Simulation summary

Crystal	Symmetry	Case	Theory	Result
monoclinic Zr<sub>4</sub>Co<sub>2</sub>In<sub>5</sub>(10-1) slab	P2/m, no. 10	-	RPBE	adsorption energy of atomic nitrogen at the GGA-RPBE level -0.64 eV
tetragonal BeZnSi<sub>2</sub>As<sub>4</sub>	I-4, no. 82	germanium on the arsenic site	the study of a defect (r2SCAN, against HSE06's band edges)	defect formation energy for a midgap Fermi level, minimized over the allowed atomic chemical potentials 0.63 eV; formation energy of the defect on its preferred site (Fermi level at midgap, most favourable chemical potentials) 0.63 eV
tetragonal WMo<sub>8</sub>(110) slab	I4/mmm, no. 139	-	r2SCAN	surface energy γ 3.0 J m⁻²
cubic YNi<sub>2</sub>(110) slab	Fd-3m, no. 227	sites: 1	RPA, on RPBE's structures	adsorption energy of CO in the random phase approximation -2.53 eV
cubic Sc<sub>2</sub>Ti<sub>2</sub>O<sub>7</sub>	Fd-3m, no. 227	-	HSEsol	calculated energy gap 4.0 eV
cubic Ni<sub>2</sub>InO<sub>4</sub>(311) slab	Fd-3m, no. 227	-	r2SCAN	ΔE_COOH* (r2SCAN) -1.12 eV; ΔE_HCOO* (r2SCAN) -1.67 eV; COOH adsorption energy minus HCOO adsorption energy with the r2SCAN meta-GGA functional 0.558 eV
orthorhombic Ca<sub>2</sub>Ga<sub>3</sub>(010) slab	Cmcm, no. 63	-	RPBE	adsorption energy of atomic hydrogen at the GGA-RPBE level -0.02 eV
Ta7Ru6B8	P6/m	(12-31) surface	r2SCAN+rVV10	surface energy γ 3.3 J m⁻²
orthorhombic Cu<sub>2</sub>SiSeS<sub>2</sub>	Imm2, no. 44	-	r2SCAN+rVV10	cell volume per atom 18 A^3/atom
β-NiUO<sub>4</sub>	-	-	r2SCAN+U+rVV10, without spin-orbit coupling, at 300 K	electron DOS mass 8.43 m₀; hole density-of-states effective mass 3.59 m₀
trigonal Ge<sub>2</sub>Te<sub>3</sub>	P-3, no. 147	-	r2SCANh	calculated energy gap 2.1 eV
rhombohedral DyZrN<sub>2</sub>	R-3m, no. 166	-	r2SCAN	theoretical density 8.92 g/cm3; formation energy ΔE<sub>cp</sub> relative to the most competing phases -9 meV/atom; Fermi-level density of states 0.23 per eV per atom